Simulation summary

Crystal; Case; Method; Remark; Enthalpy at 298 K relative to the separated reactants [kJ/mol]
Ta(CH3)3Cl2···Si2H6 precursor complex on the gas-phase silylation pathway to Ta(SiH3)(CH3)2Cl2 + SiH3CH3; multiplicity = 1; PW6B95-D3(BJ)//ωB97X-D3(BJ); not checked against measurements; -13.4
reactant-side complex (gas-phase protolysis, HfI4 + CH3SH → Hf(CH3S)I3 + HI); multiplicity = 1; r2SCAN-D4//ωB97X-D3(BJ); not checked against measurements; -51.3
an intermediate of the gas-phase ligand exchange MnCp2 + AlH3 → MnHCp + AlH2Cp; sextet, with both the old and the new bonds; PW6B95-D3(BJ)//ωB97X-D3(BJ); "not checked against measurements; a ground state's spin is unsure"; -95.5
initial complex of SnCl2 with In(CH3)3 on the gas-phase ligand-exchange pathway to Sn(CH3)Cl + In(CH3)2Cl; multiplicity = 1; PBE0-D3(BJ)//ωB97X-D3(BJ); not checked against measurements; -21.0